Computed values

O adatom on Cu(100)
functional: transition-state theory on RPBE with r2SCAN+rVV10's prefactor
remark: the same calculation in r2SCAN+rVV10 missed its lab check on barriers
rate per path of hopping in the easiest direction (25 °C): 61 s⁻¹
rate per path of hopping in the easiest direction (100 °C): 9700 s⁻¹
rate per path of hopping in the easiest direction (250 °C): 3.1e+06 s⁻¹
rate per path of hopping in the easiest direction (400 °C): 7.6e+07 s⁻¹

single Ru adatom atop a coherently strained Al monolayer on Ru(0001)
functional: transition-state theory on PBEsol with r2SCAN+rVV10's prefactor
remark: not checked against measurements; the added element's arrangement is assumed
rate per path of hopping in the easiest direction (25 °C): 3.9e+06 s⁻¹
rate per path of hopping in the easiest direction (100 °C): 5.9e+07 s⁻¹
rate per path of hopping in the easiest direction (250 °C): 1.3e+09 s⁻¹
rate per path of hopping in the easiest direction (400 °C): 7.4e+09 s⁻¹